Simulation summary

the gas-phase ion-pair formation e⁻ + SiHBrI2 → SiHBrI⁺ + I⁻ + e⁻ was studied in ωB97M-V//ωB97X-D3(BJ) (remark: not checked against measurements), where its thermodynamic threshold energy at 0 K equals 7.50 eV.

Within HSE06 on r²SCAN geometries, an O atom (bonded to 1 Ga and 2 Zn at 1.83 to 2.04 Å) in amorphous InGaZnO4 of low density (5.24 g/cm³) (defect-free, quenched sample 6) (remark: such values missed their lab check; a learned potential made the glass; the sign means little, as η is near 1) is found to have a ¹⁷O QCC (C_Q) of 4.59 MHz.